## the transition state for diffusion of C into the W(100) surface, 1.2 C atoms/nm², between its most stable site on the surface and that up to 2.15 Å deep
rev-vdW-DF2 results
height of C relative to the top atomic plane of the clean surface: -0.31 angstrom
nearest-neighbor C–W distance: 1.97 angstrom
QTAIM charge of C: -1.25 e